First-principles data

At the r2SCAN level, InGaSb2 (R3m) shows a lattice constant a of 4.486 Å and a lattice constant c of 44.11 Å.
At the r2SCAN level, Pb at the Sn position (site 4 of 4) in Ag9Cu3Sn4 (Pm) (1/8 substitution) shows a lattice constant a of 5.961 Å, a lattice constant b of 4.687 Å, a lattice constant c of 10.22 Å, a mean distance from the doped site to its 12 nearest neighbours of 3.030 Å and a change in volume per atom of 0.858 %.